Calculated properties

We ran OFR2 on Au substituting for Ag (AuAg) in Ag₃Sn (Pm-3m) (sublattice concentration 1/24) (remark: doubtful: it includes the strain energy of another functional's geometry) and found that its substitution energy is -0.18 eV. We ran r2SCAN meta-GGA on CrRh₂ (010) (Cmcm) (film 6.8 angstroms in thickness) and found that its density of states within about 0.2 eV of the Fermi level is 1.466 states/eV per atom. When Se substituting for O (SeO) (site 2 of 3) in Te₄O₉ (R-3) (sublattice concentration 1/18) is calculated with rev-vdW-DF2, the computed widest gap near the Fermi level is 1.387 eV and the computed gap between filled and empty levels is 1.387 eV. When Au substituting for Ir in Mg4IrZn (I4/m) (1 in 10) is calculated with mBEEF (remark: doubtful: it includes the strain energy of another functional's geometry), the substitution energy is -0.32 eV.